{"formula": "Rh(CH2CHCH2)2 adsorbed on Rh(111) precovered with 5.7 CO per nm²", "case": "1.57 nm² cell", "xc": "rev-vdW-DF2", "shortest bond from adsorbate Rh to surface Rh [Å]": 2.47, "shortest bond from adsorbate C to surface Rh [Å]": 2.13, "longest Rh-C bond length within the adsorbate [Å]": 2.22, "longest C-C bond length within the adsorbate [Å]": 1.47}